Calculated properties

Task: estimate the DFT (r2SCAN) result for the point defect Zr$_{\mathrm{Al}}$ in Al$_2$O$_3$ (Pbcn, #60) (1 out of 16).
Answer: substitutional energy 2.1 eV

Task: estimate the r2SCAN+D3(BJ) result for Pt$_3$Ag (C2/m, #12).
Answer: electronic DOS in a window of about ±0.4 eV centered on the Fermi energy 1.008 states/eV per atom